Calculated properties

[PBE] Cd₃SeTe₂ (space group Cm, no. 8), uniaxial strain ε = +1% along [001]: conduction-band effective mass = 0.06 mₑ
[PBE] W₂ZnCdO₈ (space group P2, no. 3) (remark: doubtful): conduction-band effective mass = 1.95 mₑ
[PBEsol] AlGaIn₂O₆ (space group Cm, no. 8), -3.6% biaxial strain parallel to (100): conduction-band effective mass = 0.24 mₑ
[rSCAN] cubic SrHfO3 (space group Pm-3m), at 2 GPa: conduction-band effective mass = 0.48 mₑ
[PBE] TiHfSr₂O₆ (space group Pmm2, no. 25): conduction-band effective mass = 1.54 mₑ
[PBE+D3] MgBaC₂O₆ (space group R3̄m, no. 166), +2.25% biaxial strain parallel to (101̄0): conduction-band effective mass = 0.98 mₑ
[PW91] GaScSb₂ (space group P3m1, no. 156): conduction-band effective mass = 0.07 mₑ
[PBEsol] Sn₂Hf₂S₇Se (space group Cm, no. 8) (remark: doubtful: the gap is so narrow that the bands may be inverted): conduction-band effective mass = 0.41 mₑ